Calculated properties

Ni2CoThY3KC9 [Pc] by DFT-r2SCAN => ΔHf -0.24 eV atom⁻¹
vertical PtTeSe/MoSSe heterostructure of monolayers by r2SCAN+rVV10 with HSE06 band edges (remark: this method failed a lab check: barrier for holes) => valence band step from PtTeSe to MoSSe -0.00309 eV